Simulation summary

- ZrAuAl [F-43m, cubic]: DFT-LDA V/N 19.9 Å^3/atom
- B4PAs2Sb [Pmm2, orthorhombic]: r²SCAN electron effective mass 0.29 m_0
- CsLuSeTe [R3m, rhombohedral]: r2SCAN+D3(BJ)-ATM+SOC electron effective mass 0.43 m_0
- SrPb3S4 [R-3m, rhombohedral]: GGA-PBEsol (remark: doubtful) static εr 59.8